Calculations on the (100) ordered Hg0.6Zn0.4Te surface (Imm2) (6.7 Å slab) with r2SCAN+D4 yield an electron affinity χ of 3.86 eV.
With MS-B86bl, we obtain for the (001) surface of ZrS2 (Fd-3m) (5.1 Å film) an electron affinity χ of 4.37 eV.
Calculations on the (11-20) InGaAlAs3 surface (P3m1) (4.1 Å slab) with HSE06 yield an electron affinity χ of 3.38 eV.
Calculations on a free-standing 2D crystal of Hf3S2SeTe3 (P31m) (layer count 2) with sX-LDA (remark: doubtful: this k-mesh is coarse for a metal) yield an electron affinity χ of 5.04 eV.
With HSE06, we obtain for a free-standing 2D crystal of ordered W0.8Mo0.2S1.2Te0.8 (remark: doubtful) an electron affinity χ of 3.41 eV.
Calculations on the (100) CaSn2Te3 surface (Immm) (11.2 Å slab) with MS1 yield an electron affinity χ of 3.72 eV.
With PBEsol, we obtain for the (010) surface of MgCdSSe (Pm) (14.6 Å film) an electron affinity χ of 4.13 eV.
With HSE12s, we obtain for the (010) surface of Bi3AsSe3 (P21/m) (6.3 Å film) an electron affinity χ of 4.73 eV.